First-principles data

| formula | symmetry | functional | result |
|---|---|---|---|
| monoclinic ZrPtZn3 | P21/m | r²SCAN | smallest zinc–zinc separation d_min 2.47 angstrom; nearest-neighbour Pt–Zn distance 2.58 angstrom; nearest-neighbour Zr–Zn distance 2.80 angstrom |
| TaNiAl | Amm2 | r²SCAN | smallest nickel–nickel separation d_min 2.37 angstrom; nearest-neighbour Ni–Al distance 2.39 angstrom; nearest-neighbour Ta–Ni distance 2.78 angstrom |
| tetragonal TiV2AuN | P4/mmm | r²SCAN | nearest-neighbour V–N distance 2.00 angstrom; nearest-neighbour Ti–N distance 2.06 angstrom; nearest-neighbour Ti–Au distance 2.83 angstrom |
| MnZrO3 | R-3 | r2SCAN+U | nearest-neighbour Zr–O distance 2.04 angstrom; nearest-neighbour Mn–O distance 2.15 angstrom |